rev-vdW-DF2 predicts that K4Mg4Sb3P (I4mm) has a mean electron mass of 0.15 electron masses.
PBE predicts that pyrite FeS2 (Pa-3) (at 20 GPa) has a mean electron mass of 0.32 electron masses.
PBEsol predicts that CaPb3Se4 (Pm-3m) (remark: doubtful: the gap is so narrow that the bands may be inverted) has a mean electron mass of 0.09 electron masses.
LDA gives TiNiGe (F-43m) (lattice parameters set to TiPtGe values) a mean electron mass of 1.02 electron masses.
PBEsol predicts that fluorite CaF2 ((111) biaxial strain, ε_∥ = +2%, ε_⊥ = 0) has a mean electron mass of 0.55 electron masses.
r2SCAN+rVV10 predicts that ScYN2 (R3m) (remark: doubtful) has a mean electron mass of 0.90 electron masses.
PBE+D3(BJ) gives AlB2N3 (I-4m2) (+1.6% biaxial strain in the (001) plane, other dimensions held) a mean electron mass of 0.39 electron masses.
LDA (VWN) predicts that BaAlGeH (P3m1) ((0001) plane strained biaxially by +1%) has a mean electron mass of 0.25 electron masses.
mBJ predicts that Ge2STe (R3m) ((0001) plane strained biaxially by +1.5%) has a mean electron mass of 0.26 electron masses.
SCAN gives alpha-GeTe (R3m) (+1.6% biaxial strain in the (0001) plane) a mean electron mass of 0.40 electron masses.
PBE+D3(BJ) gives wurtzite CdSe (P63mc) ((0001) plane strained biaxially by -3%) a mean electron mass of 0.07 electron masses. Experimentally, unstrained CdSe (P63mc) has an electron mass of 0.13 m_e (mean value).
PBEsol predicts that delafossite CuInO2 (R-3m) has a mean electron mass of 0.51 electron masses.
vdW-DF-cx gives antifluorite Li2Se (under an applied pressure of 4 GPa) a mean electron mass of 0.36 electron masses.
PBE predicts that MgZnO2 (P4/mmm) (+3% shear strain between [001] and [100]) has a mean electron mass of 0.24 electron masses.
LDA gives Ba2AlGaSi2H2 (Cm) (remark: doubtful) a mean electron mass of 0.26 electron masses.
PBEsol gives CsCaH3 (Pm-3m) a mean electron mass of 0.44 electron masses.